Simulation summary

We ran transition-state theory on PBEsol on a single Rh adatom at an In-substituted A-type step of Rh(111), with every second edge atom replaced by In (remark: the same calculation in r2SCAN+rVV10 missed its lab check on barriers; the added element's arrangement is assumed) and found that its rate per path of hopping along the step's foot (25 °C) is 0.63 s⁻¹, its rate per path of hopping along the step's foot (100 °C) is 240 s⁻¹, its rate per path of hopping along the step's foot (250 °C) is 200000 s⁻¹ and its rate per path of hopping along the step's foot (400 °C) is 8.5e+06 s⁻¹.
We ran transition-state theory on PBEsol on a single Cu adatom at a B step (with a triangular microfacet), with W in every second site of its edge, of Cu(111) (remark: the same calculation in r2SCAN+rVV10 missed its lab check on barriers; the adatom is partly embedded, or the surface buckles under it; the added element's arrangement is assumed) and found that its rate per path of hopping along the step's foot (25 °C) is 1700 s⁻¹, its rate per path of hopping along the step's foot (100 °C) is 130000 s⁻¹, its rate per path of hopping along the step's foot (250 °C) is 1.8e+07 s⁻¹ and its rate per path of hopping along the step's foot (400 °C) is 2.8e+08 s⁻¹.